Simulation summary

With ωB97M-V/SMD//B3LYP-D4 with 12 explicit outer waters plus a DLPNO-CCSD(T) correction found without them, we obtain for the aqueous equilibrium [Au(C6H5N3)(H2O)3]³⁺ ⇌ [Au(C6H5N3)(OH)(H2O)2]²⁺ + H⁺ (ligand, in any protonation state: benzotriazole) (remark: the same calculation in ωB97M-V/SMD missed its lab check; the method's mean absolute error on like measurements is 1.9 log units) an acid dissociation exponent at 25 °C of -6.7.
With binary-encounter-Bethe (BEB) theory on G0W0 levels//ωB97X-D3(BJ), we obtain for gaseous YI (name: yttrium monoiodide) (remark: not checked against measurements) a total electron-impact ionization cross section at the peak of 12.6 Å² and an electron energy at the peak of the ionisation cross section of 46 eV.
Calculations on Ru(chd)(CO)3 adsorbed on Ru(10-15) precovered with 5.9 CO per nm² (1.69 nm² cell, chd: 1,3-cyclohexadiene) with r2SCAN+rVV10//rev-vdW-DF2 (remark: the same calculation in rev-vdW-DF2 missed its lab check on clean surfaces; an adsorbed state may be short-lived; it may split as it lands; it binds differently on the clean surface) yield a weakening of adsorption relative to the clean surface (positive if weaker) of 0.65 eV.
Calculations on an O atom (bonded to 2 Ga and 2 Zn; 2.98 Å from the defect) at an O vacancy (charge +2; the missing O was bonded to 2 Ga and 1 Zn; nearest metals Zn at 2.0 Å, Ga at 2.4 Å, Ga at 3.0 Å, Zn at 3.5 Å and In at 3.6 Å) in amorphous indium gallium zinc oxide with an atomic ratio of In:Ga:Zn = 1:4:1 with r2SCAN (remark: not checked against measurements; a learned potential made the glass; without the cell's charged background, about 0.2 eV higher per unit of positive charge; with the core hole its sign may differ) yield an initial-state ΔBE(O 1s) vs. the O mean in the defect-free film of 0.33 eV and an initial-state O 1s core-level binding energy shift relative to the same atom in the defect-free structure of 0.26 eV.
Calculations on a free-standing rock-salt (Fm-3m) AlN(110) slab with 10 cation layers (2×2 cell, with 2 HF taken up on each face per 46 Å² cell) with r2SCAN+rVV10 (remark: not checked against measurements) yield a mean cation–F bond length for 2-coordinate F at the surface of 1.86 Å, an average Bader charge on surface F atoms bonded to 2 cations of -0.89 e, a mean cation–N bond length for 4-coordinate N at the surface of 1.88 Å, an average Bader charge on surface N atoms bonded to 4 cations of -2.36 e, a mean bond distance from surface NH to its 3 neighbouring cations of 1.94 Å and an average Bader charge on surface NH groups coordinated to 3 metal atoms of -1.60 e.
Calculations on charge-compensated La-doped tetragonal Hf$_{0.25}$Zr$_{0.75}$O$_{2}$ (P42/nmc) with La on 12.5% of cation sites and vacancies on 3.12% of O sites (stress-free, one quasi-random Zr21Hf7La4O62 cell) with PBEsol (remark: the same calculation in r2SCAN+rVV10 missed its lab check; the polar phase is strongly distorted; the tetragonal cell is distorted, and is tetragonal only on average) yield an energy referenced to the polar Pca21 structure of -30.8 meV per formula unit.
With RPBE at r2SCAN's lattice, we obtain for substitutional silicon on the lanthanum site in A-La$_{2}$O$_{3}$ (charge +1, nearly C3v symmetry, local vibrational mode: the 2nd highest of 3, mostly of atoms other than the defect's Si) (remark: its lab check passed, but had no case like this) a harmonic vibrational frequency of 774 cm⁻¹.
Calculations on interstitial Ni at the C core of the basal 90° Shockley partial in SiC (P63mc) (4H polytype, Burgers vector 1/3⟨1-100⟩, line along ⟨11-20⟩, glide plane (0001), core structure: glide set, with the single-period reconstruction, one defect per 12.3 Å of line) with dielectric-dependent r2SCAN hybrid on r2SCAN geometries (remark: the same calculation in r2SCAN missed its lab check in Si; the clean core has a lower form, which was corrected for) yield an E$_{b}$ to the dislocation (q = 0, E$_{b}$ > 0 attractive) of 2.22 eV.